First-principles data

w-aluminum nitride, Ca–Zn complex ($\mathrm{Ca_{Al}}$–$\mathrm{Zn_{Al}}$), in its lowest form at each charge
functional: DFT (r2SCAN)
remark: the spin is unsure; one charge would lose its carrier to a band; not checked against measurements
(+/0) CTL above the VBM: -0.01 eV
pressure coefficient of ε(+1/0) − E$_{V}$: -2 meV/GPa
d(E$_{C}$ − E$_{T}$)/dp, +1/0 level: 44 meV/GPa

ordered GeSe$_{0.25}$S$_{0.75}$ (P$\bar{1}$), Hf substituting for Ge ($\mathrm{Hf_{Ge}}$), an ordered alloy, on the 2i site with 3 S neighbours at a mean 2.44 Å
functional: G0W0 from r2SCAN + r2SCAN+rVV10 relaxation energies
remark: spin-orbit coupling matters here, and is left out; less sure for a partly filled d or f shell; not converged with the cell's size; not checked against measurements
(2+/+) CTL above the VBM: 0.97 eV

ordered Mg$_{0.25}$Zn$_{0.75}$Se (P$\bar{4}$3m), Rh substituting for Zn ($\mathrm{Rh_{Zn}}$), an ordered alloy
functional: r2SCAN with HSE06 band edges
remark: less sure for a partly filled d or f shell; the host's gap may be too narrow
(+/0) CTL above the VBM: 0.59 eV
donor ionization energy (+/0): 2.05 eV
acceptor ionization energy (0/-): 2.15 eV
(0/-) CTL below the CBM: 0.49 eV

diamond cubic silicon (Fd$\bar{3}$m), Sb–N complex ($\mathrm{Sb_{Si}}$–$\mathrm{N_{i}}$), in its lowest form at each charge
functional: hybrid DFT (HSE06)
(+/0) CTL above the VBM: 0.42 eV
pressure coefficient of ε(+1/0) − E$_{V}$: 11 meV/GPa
d(E$_{C}$ − E$_{T}$)/dp, +1/0 level: -29 meV/GPa

cubic gallium phosphide, P-site vacancy ($\mathrm{V_{P}}$), net spin 1 μB at charge 0 and 0 μB at charge -1
functional: hybrid DFT (HSE06)
remark: one charge is never the lowest (negative U)
acceptor ionization energy (0/-): 1.00 eV
(0/-) CTL below the CBM: 1.26 eV

c-boron arsenide, interstitial Ag ($\mathrm{Ag_{i}}$)
functional: HSE06 + a hydrogenic model with r2SCAN's band mass
remark: a lower state may be missing; less sure for a partly filled d or f shell; this method missed its lab check
(+/0) CTL above the VBM: 1.78 eV
donor ionization energy (+/0): 0.05 eV

rhombohedral Bi2Te3 (R-3m), Ru on Bi's site
functional: r2SCAN+rVV10 with HSE06 band edges
remark: spin-orbit coupling matters here, and is left out; less sure for a partly filled d or f shell; a charge may not be stable; this method missed its lab check
(+/0) CTL above the VBM: 0.13 eV
donor ionization energy (+/0): 0.71 eV
acceptor ionization energy (0/-): 0.35 eV
(0/-) CTL below the CBM: 0.49 eV

titanium atom replacing molybdenum next to a missing tellurium atom in a free-standing 2H-MoTe$_{2}$ monolayer
functional: hybrid DFT (HSE06)
remark: such values missed their lab check
(2+/+) CTL above the VBM: -0.43 eV
(2+/+) CTL below the CBM: 2.00 eV
(+2/+1) transition level referenced to vacuum: -5.65 eV
(+/0) CTL above the VBM: 0.27 eV
donor ionization energy (+/0): 1.30 eV

an extra Ti atom in porous organosilicate glass (SiCOH) with two methyl groups to three Si, mean over cells' lowest sites
functional: DD-PBE0 on r2SCAN geometries
remark: not checked against measurements; the glass is a bond-switching model
(2+/+) CTL above the VBM: 5.94 eV

Al8SbAs7 (F-43m), Pb on Al's site, an ordered alloy, on the 16e site with 4 As neighbours at a mean 2.48 Å
functional: DD-RSH-CAM
remark: spin-orbit coupling matters here, and is left out; a charge may not be stable; this method missed its lab check
acceptor ionization energy (0/-): 1.71 eV
(0/-) CTL below the CBM: 0.07 eV

stibnite Sb2S3 (Pnma), interstitial Pd
functional: r2SCAN+rVV10 with HSE06 band edges
remark: a lower state may be missing; less sure for a partly filled d or f shell
(4+/2+) CTL above the VBM: 0.38 eV
(4+/2+) CTL below the CBM: 1.44 eV
(2+/0) CTL above the VBM: 0.68 eV
(2+/0) CTL below the CBM: 1.14 eV
(0/2-) CTL above the VBM: 1.21 eV
(0/2-) CTL below the CBM: 0.62 eV

sapphire (alumina), interstitial Mo ($\mathrm{Mo_{i}}$), net spin 1 μB at charge +1 and 0 μB at charge 0
functional: HISS
remark: this method missed its lab check
(+/0) CTL above the VBM: 6.84 eV
donor ionization energy (+/0): 2.61 eV